With hybrid DFT (HSE06), we obtain for the (001) facet of FeCo₄Ni₄ (I4/mmm) (t_film = 5.2 Å) (remark: doubtful: it includes the strain energy of another functional's geometry) a surface energy of 1.67 J/m2.
Calculations on the (010) surface of MnCO3 (P2/c) (14.3 Å film) with vdW-DF-C09 (remark: not the ground state; doubtful: it includes the strain energy of another functional's geometry) yield a surface energy of 1.11 J/m2.
With DFT (r2SCAN), we obtain for the (100) surface of Cs2PdHgCl6 (I4/mmm) (11.1 Å film) a surface energy of 0.20 J/m2.
With DFT (r2SCAN), we obtain for the (10-10) facet of RuRh₂Ga₃ (P-3m1) (t_film = 11.0 Å) a surface energy of 2.02 J/m2.
With vdW-DF3-opt1, we obtain for the (010) facet of Sc₂CuGe₂ (C2/m) (t_film = 8.1 Å) (remark: doubtful: it includes the strain energy of another functional's geometry) a surface energy of 1.80 J/m2.
Calculations on the (11-20) surface of InZnVF6 (P312) (10.7 Å film) with DFT (PBEsol) yield a surface energy of 0.37 J/m2.
Calculations on the (010) surface of NbW (Cmmm) (11.3 Å film) with r2SCAN+rVV10 yield a surface energy of 3.08 J/m2.
With MS0, we obtain for the (10-10) facet of Ti₃In₃Al₂ (P-62m) (t_film = 19.2 Å) (remark: doubtful: it includes the strain energy of another functional's geometry) a surface energy of 1.33 J/m2.
With PET-OMAD-S (machine-learned potential), we obtain for the (110) facet of LaAu₂ (Imma) (t_film = 5.9 Å) a surface energy of 1.01 J/m2.
Calculations on the (001) facet of In (P4₁32) (t_film = 8.1 Å) with DFT (PBEsol) yield a surface energy of 0.41 J/m2. When In (I4/mmm) is measured, the mean surface energy is 0.674 J/m² (high temperature, near melting point).
With hybrid DFT (HSE06), we obtain for the (001) facet of Ru₄Ir₄Ni (I4/mmm) (t_film = 7.5 Å) (remark: doubtful: it includes the strain energy of another functional's geometry) a surface energy of 3.31 J/m2.
Calculations on the (11-20) facet of AgIn₃ (P-6m2) (t_film = 4.8 Å) with AM05 (remark: doubtful: it includes the strain energy of another functional's geometry) yield a surface energy of 0.57 J/m2.
With r2SCAN+rVV10, we obtain for the (010) facet of K₂VCl₃F (Immm) (t_film = 7.3 Å) (remark: not the ground state; doubtful: it includes the strain energy of another functional's geometry) a surface energy of 0.42 J/m2.
Calculations on the (010) facet of W₄Mo₄Cr (Fmmm) (t_film = 9.3 Å) with SG4 (remark: doubtful: it includes the strain energy of another functional's geometry) yield a surface energy of 3.64 J/m2.
With DFT (PBEsol), we obtain for the (110) surface of Hf5In3 (P4/mmm) (4.3 Å film) a surface energy of 1.61 J/m2.
With EAM (force field), we obtain for the (001) facet of r-TiAl₂ (t_film = 12.1 Å) a surface energy of 1.09 J/m2.
With EAM (force field), we obtain for the (101) surface of Ag3Cu7 (P4/mmm) (5.6 Å film) a surface energy of 1.43 J/m2.
With hybrid DFT (HSE06), we obtain for the (010) surface of HgGa2Se2 (C2/m) (5.6 Å film) (remark: doubtful: it includes the strain energy of another functional's geometry) a surface energy of 0.48 J/m2.
With WC, we obtain for the (010) facet of ordered GaP₀.₄As₀.₂Sb₀.₄ (Imm2) (t_film = 8.1 Å) (remark: doubtful: it includes the strain energy of another functional's geometry) a surface energy of 0.64 J/m2.
Calculations on the (100) surface of Rb4KF5 (I4/m) (8.8 Å film) with SevenNet-0 (machine-learned potential) yield a surface energy of 0.23 J/m2.
Calculations on the (100) facet of K₂Sn₃Te₅ (C2/m) (t_film = 13.6 Å) with DFT-LDA (remark: doubtful: it includes the strain energy of another functional's geometry) yield a surface energy of 0.22 J/m2.
With MACE-MPA-0 (machine-learned potential), we obtain for the (010) surface of Y3Au4Ga2 (C2/m) (4.5 Å film) a surface energy of 0.97 J/m2.
With PET-OMat-S (machine-learned potential), we obtain for the (110) facet of Hf₄MnFe₃ (P4/mmm) (t_film = 11.0 Å) a surface energy of 2.08 J/m2.
With DFT (r2SCAN), we obtain for the (010) surface of LiC2HO2 (P-1) (14.1 Å film) a surface energy of 0.34 J/m2.
With DFT (r2SCAN), we obtain for the (10-10) surface of Pb4Cd2Se5Te (P-3m1) (11.0 Å film) a surface energy of 0.40 J/m2.
With PET-OMat-S (machine-learned potential), we obtain for the (100) surface of Fe2Pd8Al (C2/m) (19.8 Å film) a surface energy of 1.66 J/m2.
Calculations on the (010) facet of K₂HgTe₂ (C2/m) (t_film = 3.5 Å) with MACE-MPA-0+D3(BJ) (machine-learned potential) yield a surface energy of 0.25 J/m2.
With DFT (r2SCAN), we obtain for the (110) facet of Pt₃Au (P4/mmm) (t_film = 5.9 Å) a surface energy of 1.81 J/m2.
Calculations on the (100) facet of Cs₂MoOBr₅ (I4mm) (t_film = 11.2 Å) with DFT (r2SCAN) yield a surface energy of 0.11 J/m2.
Calculations on the (010) surface of Ti3Ir2NiIn2Al (Amm2) (12.6 Å film) with r2SCAN+rVV10 yield a surface energy of 2.18 J/m2.
Calculations on the (11-20) surface of TiCoAl2 (R-3m) (4.1 Å film) with EAM (force field) yield a surface energy of 1.40 J/m2.
Calculations on the (11-20) facet of MnFe₂Ni (P-6m2) (t_film = 4.9 Å) with DFT (PBEsol) yield a surface energy of 3.19 J/m2.